DFT results

1. MgIn2SnAs4 [P1]: SCAN (remark: doubtful: it includes the strain energy of another functional's geometry) relative energy vs. I-42m ordering 6.824 meV/atom
2. MgLi2SiS4 [C2]: PET-OMat-S (machine-learned potential) relative energy vs. I-42m ordering -8.795 meV/atom
3. MgHgZn$_2$Te$_4$ [C2, monoclinic]: DFT (PBEsol) relative energy vs. I-42m ordering -6.388 meV/atom
4. SnHg3S4 [I-42m]: SevenNet-0 (machine-learned potential) relative energy vs. I-42m ordering 0.000 meV/atom
5. Cu$_2$BiScSe$_4$ [Amm2, orthorhombic]: PET-OMat-S+D3(BJ) (machine-learned potential) relative energy vs. I-42m ordering -18.85 meV/atom
6. CuCd$_2$ScTe$_4$ [C2, monoclinic]: hybrid DFT (HSE06) relative energy vs. I-42m ordering -2.288 meV/atom
7. SnHgCu2Te4 [Aem2]: BEEF-vdW relative energy vs. I-42m ordering 8.262 meV/atom
8. Cu$_2$InAlSe$_4$ [Ama2, orthorhombic]: DFT (PBEsol) relative energy vs. I-42m ordering 30.36 meV/atom
9. AgCuAl$_2$Se$_4$ [Amm2, orthorhombic]: PET-OMAD-S (machine-learned potential) relative energy vs. I-42m ordering 8.551 meV/atom
10. Cu$_2$CdSiTe$_4$ [Ama2, orthorhombic]: B3PW91 (remark: doubtful: it includes the strain energy of another functional's geometry) relative energy vs. I-42m ordering 26.66 meV/atom
11. AgZn$_2$GaS$_4$ [Ama2, orthorhombic]: N12-SX (remark: doubtful: it includes the strain energy of another functional's geometry) relative energy vs. I-42m ordering 43.07 meV/atom
12. Cu$_2$HgGeS$_4$ [C2, monoclinic]: CAM-B3LYP (remark: doubtful: it includes the strain energy of another functional's geometry) relative energy vs. I-42m ordering 14.25 meV/atom
13. BeCu$_2$PbSe$_4$ [Aem2, orthorhombic]: hybrid DFT (HSE06) (remark: doubtful: it includes the strain energy of another functional's geometry) relative energy vs. I-42m ordering 6.803 meV/atom
14. AgFe$_2$SbTe$_4$ [Ama2, orthorhombic]: DFT-LDA (remark: not the ground state; doubtful: it includes the strain energy of another functional's geometry) relative energy vs. I-42m ordering 13.19 meV/atom